Calculated properties

bare (110) face of molybdenum, reaction [C4H9O3P]H* + MoOCl4 → [C4H9O3P]MoOCl3* + HCl at a full inhibitor layer of butylphosphonic acid (bound by BuPO3H2 → PC4H10O3* + ½ H2; 5.9 per nm²), lateral cell area 1.54 nm², under 10 Pa of gas by transition-state theory on optB88-vdW//r²SCAN+rVV10 (remark: not checked against measurements; each molecule is taken to wait as the bound ion; from a constrained structure, not a true saddle; its electronic state is in doubt; the adsorbed precursor is ionized, so this holds only at about one per cell; with estimated vibrations) -> Arrhenius activation energy of the reaction from the adsorbed state (400 °C) 5.08 eV, log10 of the rate constant of the reaction from the adsorbed state in s⁻¹ (400 °C) -25.8
Lu,Ta-codoped polar orthorhombic Hf₀.₅Zr₀.₅O₂ (Pca2₁) with 3.12% Lu and 3.12% Ta on the cation sites, unstressed, one Hf₁₅Zr₁₅LuTaO₆₄ SQS, uniform polarization inversion, polar → tetragonal → reversed polar by HSE06 on r²SCAN+rVV10 geometries (remark: not checked against measurements) -> switching barrier 56.3 meV per formula unit